Calculated properties

Si0.5Ge0.5(100)-(2×1), with one Cl on each dimer atom versus amorphous SiO2 with 4.1 OH per nm², initial uptake of GeH4 with no inhibitor, precursor at 10 Pa / transition-state theory on HSE06-D3(BJ)//r2SCAN+rVV10 (no better than guessing on published processes) (remark: r2SCAN+rVV10 missed its lab check on sticking probabilities; first steps on ideal surfaces, not a film's selectivity; one patch of a glass that a learned potential made; the limits are for a further step that takes 1 s or no time; the reference surface relaxed to a lower form; the slab has a lower form; this approach missed its lab check on selectivity) / lower bound of the base-10 logarithm of the relative uptake rate on chlorine-terminated SiGe versus SiO2 at 400 °C: -4.1 / lower bound of the base-10 logarithm of the relative uptake rate on chlorine-terminated SiGe versus SiO2 at 500 °C: -5.3 / lower bound of the base-10 logarithm of the relative uptake rate on chlorine-terminated SiGe versus SiO2 at 600 °C: -6.2 / upper bound on log10 of the uptake rate ratio of Cl-terminated SiGe to SiO2 at 400 °C: 2.4 / upper bound on log10 of the uptake rate ratio of Cl-terminated SiGe to SiO2 at 500 °C: 2.2 / upper bound on log10 of the uptake rate ratio of Cl-terminated SiGe to SiO2 at 600 °C: 2.0